Computed values

formula  symmetry  theory  result
Ca2LaMn4AmO12  Pm  r²SCAN+U  formation energy -2.72 eV/atom
Mn3Ge  Pm-3n  DFT (r2SCAN)  reflectance (450 nm) 48 %; reflectance (550 nm) 47 %; reflectance (633 nm) 48 %; reflectance (650 nm) 48 %
C15H9BrMnN3O3  P-1  r²SCAN+rVV10  electron density of states mass 5.2 m_e; effective density of conduction states at 300 K 2.9e+20 per cm³; distance to the next conduction band 0.05 eV; hole mass 9.2 m_e; hole density of states mass 5.8 m_e; effective density of valence states at 300 K 3.5e+20 per cm³
Sr4Mg3Pd2  C2/m  DFT (r2SCAN)  wavelength (dip in reflectance) 390 nm; reflectance (dip in reflectance) 40 %
Zr4InBiN2  P-6m2  DFT (r2SCAN)  shear modulus 42.1 GPa; Young's modulus 114 GPa; Poisson ratio 0.36; density 8.34 g/cm³; hydrostatic bulk modulus 133 GPa; universal anisotropy index 1.4
La6Si2Te3S  C2/m  r²SCAN+rVV10  mean Bader charge (La) 1.56 e; mean Bader charge (Si) -1.92 e; mean Bader charge (Te) -1.33 e; mean Bader charge (S) -1.51 e
Cs2ZrAs2O6  P-3m1  DFT (r2SCAN)  field gradient Vzz (Cs) -7.21 ×10²¹ V/m²; field gradient's asymmetry (Cs) 0.00; quadrupole coupling size (Cs) 0.598 MHz; highest NQR line (Cs) 0.128 MHz; field gradient Vzz (Zr) 0.65 ×10²¹ V/m²; field gradient's asymmetry (Zr) 0.00
GeO  P2_12_12_1  hybrid DFT (HSE06)  theoretical least direct gap 1.66 eV; theoretical band gap with spin-orbit coupling 1.64 eV